formula, symmetry, system, theory, lattice parameter a [Å], lattice parameter b [Å], c-axis lattice parameter [Å], ρ [g/cm^3], mean nearest-neighbor separation [Å], distance from zirconium to the closest atom in its first coordination shell [Å]
ZrTa2TiSi4, Pmm2, -1.5% uniaxial strain along [010], DFT (PBE), 3.683, 7.516, 4.661, 7.896, 2.623, 2.663